| Formula | Symmetry | System | Theory | Remark | Result |
|---|---|---|---|---|---|
| O3 Sr1 Ti1 | No. 74 | - | mBJ | - | median energy of the optical transitions 6.689 eV |
| Al4 Ca2 Cu1 Ga3 | No. 115 | - | optB88-vdW | - | formation energy -0.38 eV/atom |
| TaNb3Ru2Si4 | Cm | - | DFT-HSE06 | - | volume 14.8 Å³/atom |
| UFe4Si4 | I4/m | +3.6% biaxial strain in the (001) plane | rev-vdW-DF2 | not the ground state | magnetic moment 0.29 μB/atom |
| ordered Ga0.5Al0.5P | No. 156 | - | DFT-PBEsol | - | lattice constant a 3.846 Å; lattice constant c 6.333 Å; density 3.247 g/cm³; mean distance to the nearest neighbour 2.359 Å; shortest distance from Ga to its first shell of neighbours 2.360 Å; longest distance from Ga to its first shell of neighbours 2.364 Å |
| GaBr2 | C2/m | at 1.5 GPa | r2SCAN+rVV10 | - | electron effective mass 0.36 m_e |
| As1 Br1 Se1 | No. 156 | - | r2SCAN+D3(BJ) | - | density 5.039 g/cm³; mean distance to the nearest neighbour 2.675 Å; lattice constant a 3.761 Å; lattice constant c 6.290 Å; mean distance from the As site to its 6 nearest neighbours 2.714 Å |
| YRu3Si2 | P6/mmm | +2% biaxial strain in the (10-10) plane | DFT-PBEsol | - | volume 16.0 Å³/atom |
| Ge3 Pt2 | No. 164 | - | DFT-r2SCAN | - | density of states within about 0.2 eV of the Fermi level 0.443 states/eV per atom |
| Pb1 Y2 Zn2 | No. 127 | - | vdW-DF-cx | doubtful: it includes the strain energy of another functional's geometry | formation energy -0.49 eV/atom |
| Al1 Co1 Ru1 Ti1 | No. 47 | - | DFT-PBEsol | without LO-TO splitting | highest zone-center phonon 400 cm-1 |
| Cr6 Fe7 | No. 166 | -1% biaxial strain in the (0001) plane | DFT-PBEsol | - | density of states within about 0.4 eV of the Fermi level 1.338 states/eV per atom; spin polarisation near the Fermi level 0.44 %; largest spin moment on one atom 0.726 μB; energy relative to the unstrained cell 3.791 meV/atom; mean in-plane stress, positive in tension -5.877 GPa |
| V2CTe | P63/mmc | - | r2SCAN+SOC | doubtful: it includes the strain energy of another functional's geometry | formation energy -0.33 eV/atom |
| Co13 Ti3 | No. 187 | at 8 GPa | DFT-r2SCAN | doubtful | change in volume -3.627 % |
| As1 La8 P3 Sb4 | No. 139 | - | DFT-HSE06 | - | lowest optical phonon at the zone centre (negative if imaginary) 47.12 cm⁻¹ |
| TaMoC2 | P-6m2 | +4.5% shear strain between [0001] and [11-20] | DFT-HSE06 | - | density of states within about 0.2 eV of the Fermi level 0.368 states/eV per atom; mean Fermi velocity 4.972 10⁵ m/s |